Calculated properties

formula; symmetry; system; theory; remark; result
Ru3CoAl4; I4/mmm, No. 139; (100) facet, 10.4 Å thick; HSE; -; density of states within about 0.2 eV of the Fermi level 0.453 states/eV per atom
FeCoPtNi; R3m, No. 160; (11-20) facet, 5.2 Å thick; MACE-MPA-0 (machine-learned potential); -; surface energy 2.09 J/m²
Y2CI2; R-3m, No. 166; two-dimensional (2D) nanosheet, 2-layer-thick film; rVV10; -; mean electron effective mass 0.33 electron masses
SnPtGe; F-43m; As substituting for Ge, 1 in 8; r2SCAN+SOC; doubtful: it includes the strain energy of another functional's geometry; substitution energy 0.35 eV
RhNi3; Pm-3m, No. 221; (111) facet, 6.2 Å thick; GGA-PBEsol; -; "mean distance to the nearest neighbour 2.483 Å; distance between the film's outermost nuclei 4.127 Å; shortest distance between two atoms 2.474 Å"
MgV2ZrO6; R3, No. 146; -; HSE; doubtful; theoretical widest gap near the Fermi level 2.230 eV
VFe2S4; Pm, No. 6; -; GGA-PBEsol; -; density of states within about 0.4 eV of the Fermi level 0.594 states/eV per atom
Zr2TiSe3Te3; Cm, No. 8; two-dimensional (2D) nanosheet, 2-layer-thick film; rVV10; -; work function 5.15 eV
Sc3GaAl4N8; Cm; Sr substituting for Sc (site 1 of 3), 1 in 6; HSE; -; substitution energy 5.53 eV
MnAgIn2S4; I-42m, No. 121; -; r²SCAN; doubtful: it includes the strain energy of another functional's geometry; formation energy -0.62 eV per atom
Nb2IrS6; C2/m, No. 12; -; rev-vdW-DF2; -; volume 19.2 Å³ per atom
InGa3PAs3; P1, No. 1; -; HSE; -; theoretical smallest direct gap 0.989 eV
PtAg3Zn4; -; (110) film, about 8 Å thick, with Au for the outermost Ag; GGA-PBEsol; -; "mean distance to the nearest neighbour 2.647 Å; height between the outermost atoms 6.460 Å; distance from a replaced site to the nearest atom of the rest of the film 2.641 Å"
Nb2MoW3Cr2N4; I4mm, No. 107; -; SCAN+rVV10; doubtful: it includes the strain energy of another functional's geometry; formation energy -0.63 eV per atom
CoPt2Pd; P4/mmm; -; GGA-PBEsol; -; "density of states within about 0.4 eV of the Fermi level 1.161 states/eV per atom; spin polarisation near the Fermi level -23.13 %; largest spin moment on one atom 2.012 μB"
Pb4S3Se; Cmmm; As substituting for S (site 3 of 3), 1 in 12; r²SCAN; -; substitution energy 1.79 eV
Li2YO6I; R-3, No. 148; substitutional Cl impurity at the I site, 1/4 substitution; r2SCAN+D3(BJ); -; "theoretical widest gap near the Fermi level 2.154 eV; theoretical gap between filled and empty levels 2.154 eV"
FrNa2SbS4; I-42m; (100) surface, 7.3 Å film; GGA-PBEsol; -; surface energy 0.23 J/m²
KMgSbCl6; P312, No. 149; -; SCAN+rVV10; doubtful: it includes the strain energy of another functional's geometry; formation energy -1.70 eV per atom
Nb4VSn2; R-3m, No. 166; (10-11) facet, 8.0 Å thick; HSE; -; work function 3.85 eV
anti-PbCl2-type rubidium telluride; -; (010) facet, 11.0 Å thick; PET-OMat-S (machine-learned potential); -; surface energy 0.18 J/m²
Ti5Ga3; I4/mcm, No. 140; (101) facet, 4.4 Å thick; GGA-PBEsol; -; "density of states within about 0.2 eV of the Fermi level 1.305 states/eV per atom; largest spin moment on one atom 0.000 μB"
TiPt7; C2/m, No. 12; substitutional Nb impurity at the Ti site, 1/4 substitution; GGA-PBEsol; -; substitution energy 0.84 eV
Ca2PtPd3Al4; P-4m2, No. 115; neutral Al-site vacancy (site 3 of 3), 30-atom supercell, referenced to the pure elements; r²SCAN; -; formation energy 1.76 eV
Ca8Bi3AsO2; Amm2, No. 38; -; r²SCAN; -; mean electron effective mass 0.26 electron masses
Y3AuAl3Ge2; P-62m, No. 189; -; PET-MAD-S 1.6 (machine-learned potential); -; "elastic constant C44 61.87 GPa; Poisson's ratio (Hill average) 0.269; longitudinal speed of sound in a polycrystal 4.795 km/s; transverse speed of sound in a polycrystal 2.694 km/s; elastic Debye temperature 327.5 K"
Rb3CrH6; Fm-3m, No. 225; -; GGA-PBEsol; -; bulk modulus 23 GPa
W3SeS5; Cm, No. 8; -; r2SCAN+D3(BJ); -; volume 18.4 Å³ per atom
Fe3Co2Ni3; P4mm, No. 99; -; r²SCAN; -; "elastic constant C44 57.32 GPa; largest spin moment on one atom 2.950 μB"
PdAl4Si; I41/amd, No. 141; (110) facet, 4.2 Å thick; TM; -; work function 4.47 eV
SrB2PtO6; R-3, No. 148; substitutional Ga impurity at the B site, 1/8 substitution; r²SCAN; -; substitution energy 2.54 eV
AlCl3; R-3; sheet, 3 layers; optB88-vdW; doubtful; hole mass (harmonic mean over directions) 1.946 m_e